{"compound": "CeHgO3", "space_group": "R32", "system": "neutral Hg vacancy, 30-atom cell, from the pure elements", "method": "DFT (LDA)", "defect formation enthalpy ΔHf [eV]": 3.1}
{"compound": "magnesium gallium vanadium phosphide Mg2GaVP4", "space_group": "I-4", "system": "neutral Ga-on-vanadium antisite defect, 32-atom cell, chemical potentials of the pure elements", "method": "DFT-PBEsol", "defect formation enthalpy ΔHf [eV]": 0.9}